Computed values

Cd24Zn7WO32 [Cm, #8] / DFT (r2SCAN) / net moment 0.00 μB per atom
Mg7SiN6 [Ibam, #72] / DD-r²SCANH / calculated band gap 3.56 eV